Simulation summary

Calculations on Mg₂TlInI₈ (Cmmm) with SevenNet-0 (machine-learned potential) yield a cell volume per atom of 42.0 Å^3/atom.
With PET-OMat-S (machine-learned potential), we obtain for ordered Ga₀.₅Al₀.₅N (P3m1) (+1% (0001) biaxial strain) a cell volume per atom of 11.4 Å^3/atom.
With PBEsol, we obtain for ordered Ga₁.₅Al₀.₅NP (Cm) (uniaxially strained by -0.8% along [010]) a cell volume per atom of 15.1 Å^3/atom.
Calculations on Ba₄Nb₂O₉ (P3̄m1) with PBE yield a cell volume per atom of 17.3 Å^3/atom.